DFT results

## (0 0 1) C54 titanium disilicide surface, 10.7 Å slab
PBE results
γ_surf: 1.90 J m⁻²

## (1 1 0) rock-salt hafnium(III) nitride surface (Fm-3m), 9.5 Å slab
MACE-MPA-0 (machine-learned potential) results
γ_surf: 2.38 J m⁻²

## (1 0 0) monoclinic CoFe4 surface (C2/m), 10.4 Å slab
EAM (force field) results
γ_surf: 1.65 J m⁻²

## (1 1 0) monoclinic hafnium titanate surface (C2/m), 3.6 Å slab
PBEsol results
γ_surf: 0.66 J m⁻²

## Ga2AlSbAs2 (Imm2), (010) surface, 18.8 Å film
CHGNet 0.3.0 (machine-learned potential) results
γ_surf: 0.27 J m⁻²

## corundum-type Ti2O3 (R-3c), (0001) surface, 9.3 Å film
PBEsol results
γ_surf: 1.84 J m⁻²

## Na2Li2TeSe (R3m), (11-20) surface, 9.4 Å film
PET-MAD-S 1.6 (machine-learned potential) results
γ_surf: 0.28 J m⁻²

## (11-20) hexagonal chromium(III) phosphide surface (P63/mmc), 4.5 Å slab
SevenNet-l3i5 (machine-learned potential) results
γ_surf: 1.80 J m⁻²

## (0 1 0) monoclinic CSi7 surface (Cm), 9.1 Å slab
r2SCAN results
γ_surf: 1.34 J m⁻²

## (1 0 0) tetragonal As2MnY surface (P4/nmm), 7.7 Å slab
PBEsol results
remark: doubtful: it includes the strain energy of another functional's geometry
γ_surf: 1.38 J m⁻²

## CsRb3IrCuC4 (P3m1), (11-20) surface, 5.5 Å film
PET-OMat-S (machine-learned potential) results
γ_surf: 0.12 J m⁻²

## (0 0 1) orthorhombic Pb3S2Se surface (Immm), 6.3 Å slab
PET-OMAD-S (machine-learned potential) results
γ_surf: 0.70 J m⁻²